Q: What does EAM (force field) give for the PtAg$_3$Cu$_4$(11$\bar{2}$0) surface (R3m) (5.4 Å thick)?
A: The surface energy is 1.49 J/m².

Q: What does LDA give for CoSO (P3m1) (remark: doubtful: it includes the strain energy of another functional's geometry)?
A: The energy of formation is -0.72 eV per atom.

Task: estimate the r2SCAN result for the MnP-type NiSi(0 0 1) surface (11.2 Å thick).
Answer: work function 4.50 eV
In experiments on NiSi (Pnma), the work function is 4.84 eV (approximate value).

Task: estimate the PBEsol result for the LuNbO$_4$(0 0 1) surface (P2$_1$) (10.7 Å thick).
Answer: ionization potential 3.70 eV

Q: What does HSE06 give for Na$_3$LiS$_4$ (P3m1)?
A: The theoretical widest gap near the Fermi level is 2.414 eV and the theoretical gap between filled and empty levels is 2.414 eV.

Q: What does HSE06@PBE give for an ultrathin sheet of α-GaTe (thickness of 2 layers) (remark: doubtful: the k-mesh, or the interpolation on it, may be too coarse)?
A: The ionization potential is 5.13 eV.
Measurements on GaTe (C2/m) find an ionisation energy of 4.95 eV.

Q: What does r²SCAN+D3(BJ)-ATM give for arsenic at the sulfur position (next to 2 Ta and 1 W) in TaW$_2$MoS$_8$ (Pmm2) (1/16 substitution)?
A: The density of states within about 0.4 eV of the Fermi level is 0.240 states/eV per atom.

Q: What does PBEsol give for the Ti$_2$PtNiSi$_2$(0 1 0) surface (P2$_1$/m) (3.7 Å thick)?
A: The work function is 4.56 eV.

Task: estimate the PBE result for a (001) slab of MnTe$_2$ (approximately 8 Å thick, with Ti on the outermost Mn sites).
Answer: largest spin moment on one atom 3.086 μB

Q: What does PBEsol give for a sheet of ZrTiSnSe6?
A: The theoretical gap between filled and empty levels is 0.193 eV.

Q: What does PBEsol give for Mn$_2$FeCo$_5$ (I4/mmm)?
A: The energy of formation is 0.05 eV per atom.

Task: estimate the PBE result for the HfTa$_2$O$_6$(10$\bar{1}$0) surface (P$\bar{3}$m1) (12.6 Å thick).
Answer: mean distance to the nearest neighbour 2.017 Å, distance between the film's outermost nuclei 12.59 Å and shortest distance between two atoms 1.889 Å

Q: What does r2SCAN give for a neutral In vacancy (site 2 of 3) in In3Ga2As5 (Cm) (30-atom cell)?
A: The mean outward shift of the defect site's first shell of neighbours is -0.341 Å and the largest shift of a host atom is 0.347 Å.

Task: estimate the r2SCAN result for the GdPd$_2$P$_2$(1 0 0) surface (I4/mmm) (8.2 Å thick) (remark: doubtful: it includes the strain energy of another functional's geometry).
Answer: surface energy 1.30 J/m²

Task: estimate the r²SCAN+D3(BJ) result for Li$_9$Bi$_2$Sb (Immm).
Answer: theoretical smallest direct gap 0.984 eV

Q: What does PET-MAD-S 1.6 (machine-learned potential) give for Ga$_4$Sb$_3$As (P$\bar{4}$3m)?
A: The bulk modulus is 52 GPa.

Task: estimate the PBE result for the NbC(11$\bar{2}$0) surface (P6$_3$/mmc) (6.2 Å thick).
Answer: theoretical band gap 0.00 eV
In the lab, bulk NbC (NaCl type, Fm-3m) shows a band gap of 0 eV (a metal, no gap).

Task: estimate the PBE result for the Pb$_4$SnSe$_5$(11$\bar{2}$0) surface (R$\bar{3}$m) (8.7 Å thick).
Answer: ionization potential 4.60 eV

Q: What does MACE-MPA-0 (machine-learned potential) give for a neutral O vacancy (next to 2 Al, 1 Ga and 1 Mg) in MgGaAlO4 (Imma) (28-atom cell, from the pure elements)?
A: The defect formation energy is 6.57 eV.

Task: estimate the optB88-vdW result for indium at the tin position in Nb$_6$PbSn (Pm$\bar{3}$) (1/4 substitution) (remark: doubtful).
Answer: density of states within about 0.4 eV of the Fermi level 1.111 states/eV per atom

Task: estimate the HSE06@PBE result for an ultrathin sheet of In$_5$GaSe$_6$ (Cm) (thickness of 2 layers).
Answer: theoretical smallest direct gap 1.761 eV

Q: What does PBEsol give for boron at the carbon position in Nb$_2$SC MAX phase (1/8 substitution)?
A: The lattice constant a is 3.271 Å, the lattice constant c is 11.57 Å, the mean distance from the doped site to its 6 nearest neighbours is 2.240 Å and the change in volume per atom is 0.435 %.

Q: What does PBEsol give for the InCu$_3$O$_2$(0001) surface (R$\bar{3}$m) (6.5 Å thick)?
A: The ionization potential is 4.86 eV.

Q: What does PBEsol give for a neutral Al vacancy (site 1 of 2) in Al4Zr2C5 (R-3m) (44-atom cell)?
A: The density of states within about 0.4 eV of the Fermi level is 0.122 states/eV per atom.